First-principles data

crystal & system & functional & remark & initial-state O 1s binding-energy shift (relative to its element's mean in the defect-free film) [eV] & initial-state O 1s binding-energy shift (relative to the same atom without the defect) [eV] \\
\hline
amorphous GaZnO_x (Ga/Zn = 2/1) & O atom (bonded to 2 Ga and 1 Zn; 2.81 Å from the defect) at an O vacancy (charge +2; the missing O was bonded to 3 Ga and 1 Zn; nearest metals Ga at 2.4 Å, Ga at 2.4 Å, Ga at 2.5 Å, Zn at 2.7 Å and Zn at 3.0 Å) & r²SCAN & not checked against measurements; a learned potential made the glass; includes a lasting rearrangement of the glass; without the cell's charged background, about 0.2 eV higher per unit of positive charge; with the core hole its sign may differ & -0.03 & 0.22 \\
amorphous In-Ga oxide (In:Ga = 1:5) & O atom (bonded to 3 Ga; 3.09 Å from the defect) at interstitial H (charge -1; as a hydroxyl; nearest metals Ga at 2.3 Å, Ga at 2.5 Å, Ga at 2.6 Å, Ga at 2.7 Å and Ga at 2.9 Å) & r²SCAN & not checked against measurements; a learned potential made the glass; metals trap two of the electrons, and in HSE06 such forms are almost never as stable as charge +1; includes a lasting rearrangement of the glass; without the cell's charged background, about 0.2 eV higher per unit of positive charge; with the core hole its sign may differ & -0.66 & -0.04 \\
amorphous InGaZnO4 cooled from the melt at 270 K/ps & O atom (bonded to 3 In and 1 Zn; 3.51 Å from the defect) at an O vacancy with one H 2.3 Å away (charge -1; as H on metal; the missing O was bonded to 2 In and 2 Zn; the metals nearest to the vacant site are Zn at 1.6 Å, In at 1.8 Å, Zn at 1.9 Å, In at 2.3 Å and Ga at 3.4 Å) & r²SCAN & not checked against measurements; a learned potential made the glass; it may ionize in a larger cell; metals trap two of the electrons, and in HSE06 such forms are almost never as stable as charge +1; without the cell's charged background, about 0.2 eV higher per unit of positive charge; with the core hole its sign may differ & 0.39 & -0.26 \\
amorphous phase of In-Ga-Zn-O with 3:1:1 cation stoichiometry & O atom (bonded to 4 In; 2.64 Å from the defect) at an O vacancy (charge 0; the missing O was bonded to 2 In, 1 Ga and 1 Zn; nearest metals Ga at 1.4 Å, In at 2.0 Å, In at 2.2 Å, Zn at 2.6 Å and Ga at 3.2 Å) & r²SCAN & not checked against measurements; a learned potential made the glass; it may ionize in a larger cell; with the core hole its sign may differ & 0.46 & 0.28 \\
amorphous GaZnO_x (Ga/Zn = 1/1) & O atom (of a hydroxyl; neighbours Zn at 1.88 Å (which has 4 O), Zn at 1.98 Å (4 O); H at 0.986 Å; 0.99 Å from the defect) at interstitial H (charge -1; as a hydroxyl; nearest metals Zn at 2.2 Å, Zn at 2.4 Å, Ga at 2.5 Å, Ga at 3.0 Å and Ga at 3.0 Å) & r²SCAN & not checked against measurements; a learned potential made the glass; metals trap two of the electrons; includes a lasting rearrangement of the glass; without the cell's charged background, about 0.2 eV higher per unit of positive charge; with the core hole its sign may differ & -0.13 & 0.02 \\
amorphous phase of In-Ga-Zn-O with 3:2:1 cation stoichiometry & O atom (bonded to 2 In and 1 Ga; 3.35 Å from the defect) at an O vacancy holding one H (charge +1; as H on metal; the missing O was bonded to 1 In and 2 Ga; nearest metals Ga at 1.7 Å, Ga at 2.1 Å, In at 2.5 Å, Ga at 3.0 Å and Zn at 3.6 Å) & r²SCAN & not checked against measurements; a learned potential made the glass; without the cell's charged background, about 0.2 eV higher per unit of positive charge; with the core hole its sign may differ & 0.07 & -0.11 \\
amorphous GaZnO_x (Ga/Zn = 1/5) & O atom (neighbours Zn at 1.95 Å (which has 4 O), Zn at 1.97 Å (4 O), Zn at 1.99 Å (4 O), Zn at 2.01 Å (4 O); 2.16 Å from the defect) at an O vacancy (charge +2; the missing O was bonded to 4 Zn; nearest metals Zn at 2.1 Å, Zn at 2.4 Å, Zn at 2.5 Å, Zn at 2.5 Å and Zn at 3.0 Å) & r²SCAN & not checked against measurements; a learned potential made the glass; without the cell's charged background, about 0.2 eV higher per unit of positive charge; with the core hole its sign may differ & 0.35 & 0.74 \\